First-principles data

monoclinic Sc3CoRh2Pt6 [C2/m], under biaxial strain of -2.4% in the (001) plane | GGA-PBEsol | V/N 14.4 Å³ per atom